Calculated properties

We ran GGA-PBEsol on K2LiScBr6 [#124] and found that its photon energy at which the absorption coefficient reaches 10 μm⁻¹ is 2.895 eV, its 589 nm reflectivity is 14.04 %, its RI at 589 nm is 2.198, its extinction coefficient at 589 nm is 0.000, its RI at 193 nm is 2.203 and its extinction coefficient at 193 nm is 0.764.